ordered Ge0.5Sn0.5O2 in P21, no. 4; MACE-MPA-0 (machine-learned potential); V/N 18 A^3/atom
Ir-Cu-Al compound IrCu3Al5 in Imm2, no. 44, (010) surface, slab thickness = 13.0 Å; PET-OMat-S (machine-learned potential); surface energy 1.1 J/m^2
vanadium chloride (VCl3), Mg-for-vanadium substitution (Mg_{V}) in a sheet, dopant: Mg, 25%; DFT (r2SCAN); M_tot per cell 5 μB; largest single-site spin moment (m_max) 1.836 μB
delta-GaSe, freestanding sheet, 1L; r2SCAN+D3(BJ); EA 3.5 eV; vs experimental value: GaSe (phase not stated): electron affinity = 3.35 eV
rhodium iridium oxide (RhIrO4) in Cmmm, no. 65; revPBE; computed E_gap 0.0 eV
Nb2SC MAX phase, neutral native C interstitial (C_{i}), 32-atom cell, chemical potentials of the pure elements; MACE-MPA-0 (machine-learned potential); ΔEf 2.9 eV
ScAlN2 in P4/mmm, neutral N interstitial, 32-atom cell; hybrid DFT (HSE06) (remark: doubtful); computed maximum bandgap in the neighbourhood of the Fermi energy 0.586 eV
MnP-type PdSi in Pnma, (010) surface, 5.2 Å film; DFT (PBEsol); surface energy 1.5 J/m^2
BiI3-type VBr3, freestanding sheet, 2-layer-thick film; hybrid DFT (HSE06); EA 5.0 eV
zincblende BeSe, neutral native Se interstitial (Se_{i}), Be-rich environment, 54 atoms per supercell; PET-OMat-S+D3(BJ) (machine-learned potential); ΔEf 6.2 eV
ordered Rb0.4K0.6Cl in C2/m, no. 12; DFT (PBEsol); V/N 27 A^3/atom
Cu2WS2Se2 in Fmm2, no. 42, freestanding sheet, 1L; PBE+D3(BJ) (remark: doubtful); EA 3.8 eV
titanium niobium nitride (TiNbN2) in I41/amd, no. 141, (001) surface, slab thickness = 4.3 Å; DFT (PBEsol); work function φ 3.0 eV
Ni-Al compound Ni2Al5 in P63/mmc, no. 194, Ag-for-Ni substitution (Ag_{Ni}) (9-fold site), 1-in-8 replacement; DFT (r2SCAN); ΔE_sub 2.7 eV
wurtzite InN in P63mc, no. 186, (11-20) surface, slab thickness = 5.3 Å; DFT (PBE); EA 4.8 eV; vs experimental value: InN (P63mc): electron affinity = 5.8 eV (approximate)
4H-ZnS; PBE0; computed smallest valence-to-conduction band gap at the same k-point 4.206 eV; vs experimental value: band gap = 3.85 eV (4H)
manganese phosphide (MnP), (001) surface slab, ca. 9 Å thick, outermost phosphorus exchanged for arsenic; DFT-LDA (remark: doubtful: the cells may be in different spin or electronic states, so their differences needn't come from the stated change); magnetic moment per atom 0.5 Bohr magnetons per atom
indium oxide (In2O3) in C2/m, no. 12, (100) surface, slab thickness = 11.6 Å; HSE06@PBE; E_vac − E_VBM 7.4 eV; vs experimental value: In2O3 (Ia-3): ionisation energy = 8.15 eV
ordered Pt2Si0.5Ge0.5 in I41/amd, no. 141; PET-OMat-S (machine-learned potential); formation energy per atom -0.5 eV/atom
lithium copper chloride (LiCuCl2) in P3m1, no. 156, (11-20) surface, slab thickness = 3.9 Å; PBEsol+D3(BJ); computed smallest valence-to-conduction band gap at the same k-point 2.267 eV
ordered Hf0.5Zr0.5O2 in Pmmn, no. 59, (100) surface, slab thickness = 3.6 Å; DFT (PBE); E_vac − E_VBM 6.2 eV
fluorite-type LuH2 in Fm-3m, no. 225, neutral H vacancy (V_{H}), H-rich environment, 24 atoms per supercell; PET-MAD-S 1.6 (machine-learned potential); ΔEf 1.1 eV
cubic CdSe in F-43m, no. 216, (110) surface, slab thickness = 6.5 Å; DFT (PBEsol); EA 4.2 eV; vs experimental value: CdSe (wurtzite, P63mc): electron affinity = 4.95 eV (300 K)
O3-NaScO2 in R-3m, no. 166, neutral O vacancy (V_{O}), cell size N_atoms = 28; DFT (PBE); computed maximum bandgap in the neighbourhood of the Fermi energy 2.831 eV; computed HOMO-LUMO gap 0.924 eV
HfZr2CN2 in Imm2, no. 44, (010) surface, slab thickness = 9.1 Å; DFT (PBEsol); average distance from each atom to its closest neighbor 2.194 Å; film thickness t from the outermost nuclear positions 6.931 Å; shortest nearest-neighbor distance 2.089 Å
Pd-Ni compound PdNi2 in P-3m1, no. 164, (10-10) surface, slab thickness = 11.4 Å; DFT (r2SCAN); DOS within ~0.2 eV of EF 0.949 states/eV per atom; near-EF spin polarization -69.89 %; largest single-site spin moment (m_max) 0.944 μB
tetragonal SiS2 in I-42d, no. 122, (110) surface, slab thickness = 5.7 Å; PBE0@PBE; EA 3.8 eV
WMoAs2I2 in Pm, sheet, 2 layers; PBE+D3(BJ) (remark: doubtful); work function φ 3.2 eV
RuIrZnSn in P4mm; PET-MAD-S 1.6 (machine-learned potential) (remark: without LO-TO splitting); highest phonon wavenumber at q = 0 (without LO–TO splitting) 223 cm^-1
titanium tantalum silicide (Ti3TaSi8) in Cm, no. 8, Zr-for-Ti substitution (Zr_{Ti}) (site 1 of 2), 1-in-6 replacement; DFT (PBE); DOS within ~0.4 eV of EF 0.338 states/eV per atom
Co-Ni-Cu-Al compound CoNiCu2Al6 in P3m1, no. 156, (11-20) surface, slab thickness = 8.1 Å; DFT (r2SCAN); work function φ 4.7 eV
ordered CdSe0.5Te0.5 in R3m, no. 160, neutral Se-on-Te antisite (Se_{Te}), -1.2% biaxial strain in the (0001) plane (cubic {111}), 28-atom supercell; DFT (PBE); average displacement of first-nearest-neighbor atoms away from the defect site -0.132 Å; max. displacement of host atoms 0.133 Å